Crystal, Space group, Case, Method, Calculated band gap [eV], experiment
Se, P3121, +3.6% shear strain between [0001] and [11-20], DFT (PBEsol), 0.29, unstrained Se (P3121): band gap = 1.81 eV